2H-MoS2 [P63/mmc], Cl on S's site
functional: DD-RSH-CAM
remark: this method missed its lab check
Ec − ε(+/0): 0.57 eV

rhombohedral lithium niobate [R3c], W_Li center
functional: hybrid DFT (HSE06)
remark: spin-orbit coupling matters here, and is left out; less sure for a partly filled d or f shell; a charge may not be stable; the host's gap is unsure
Ec − ε(+/0): 0.93 eV
Ec − ε(0/-): 0.92 eV

N_O defect in amorphous InGaZnO4, substituting an O whose pristine bonds were Ga 1.92 Å, Zn 2.00 Å, Ga 2.11 Å, In 2.25 Å
functional: hybrid DFT (HSE06)
remark: a learned potential made the glass; not checked against measurements, and a related check on crystals missed; a single hole may be bound too weakly; one site in one model
Ec − ε(+/0): 0.64 eV
ε(+/0) − Ev: 1.78 eV

an O vacancy in amorphous In2O3 (in cells of 150 atoms), mean over sites
functional: HSE06 (relaxed in HSE06)
remark: a learned potential made the glass; not checked against measurements; the RPA puts such levels lower in energy; leaves out sites that trap nothing, so probably too deep for the whole film; some of its traps are shallow in r2SCAN, and may ionise in a larger cell
Ec − ε(2+/0): -0.95 eV
(+2/0) charge transition level below the conduction band minimum, after any downhill hop in each charge state: -1.07 eV